Q: What does r2SCAN meta-GGA give for a Lu_Ti center in tetragonal strontium titanate (1/8 substitution) (remark: doubtful: the moment doesn't fit the electron count, so bands are partly filled on this k-mesh)?
A: The net spin moment of the cell is 0.832 μB and the largest spin moment on one atom is 0.051 μB.

Q: What does HSE06 hybrid DFT give for a (110)-oriented surface of rutile molybdenum dioxide (6.9-Å-thick slab)?
A: The calculated band gap is 0.00 eV.

Q: What does MACE-MPA-0 (machine-learned potential) give for orthorhombic Rh₂Ni [Pmmn]?
A: The energy of formation is 0.04 eV/atom.

Q: What does HSE12s give for a Cu_Al⁰ center in tetragonal CuZn₂Al [I4/mmm] (cell size N_atoms = 36)?
A: The density of states within about 0.4 eV of the Fermi level is 0.268 states/eV per atom.

Task: estimate the PBEsol+SOC result for a (010)-oriented surface of orthorhombic Ti₃MoCo₂Si₃ [Amm2] (5.4-Å-thick slab) (remark: doubtful: it includes the strain energy of another functional's geometry).
Answer: surface energy 2.90 J/m2

Q: What does r2SCAN meta-GGA give for the (010) surface of BaMg2S3 [Immm] (12.9 Å film)?
A: The electron affinity is 2.74 eV.

Q: What does LDA+SOC give for a sheet of InBi2Se4 [R-3m] (1 layer)?
A: The density of states within about 0.2 eV of the Fermi level is 0.632 states/eV per atom.

Task: estimate the r²SCAN+SOC result for the (100) surface of Rh2In2Sn [P4/mbm] (3.5 Å film).
Answer: work function 4.22 eV

Q: What does rev-vdW-DF2 give for a S_As center (next to 3 As and 1 Fe) in monoclinic FeAs₄ [C2/m] (1/24 substitution) (remark: doubtful: it includes the strain energy of another functional's geometry)?
A: The substitution energy is 0.17 eV.

Task: estimate the GGA-PBEsol result for a Rh_Ir center in tetragonal EuIrAl₄Si₂ [P4/mmm] (1/4 substitution).
Answer: density of states within about 0.4 eV of the Fermi level 0.557 states/eV per atom, spin polarisation near the Fermi level 54.32 %, net spin moment of the cell 27.08 μB and largest spin moment on one atom 6.732 μB

Task: estimate the MACE-MPA-0 (machine-learned potential) result for monoclinic ZnHg₃S₂Se₂ [C2].
Answer: energy of formation -0.31 eV/atom

As measured, GaP (F-43m) has a work function of 4.7 eV.
Task: estimate the r2SCAN meta-GGA result for the (001) surface of rock-salt GaP [Fm-3m] (7.6 Å film).
Answer: work function 5.10 eV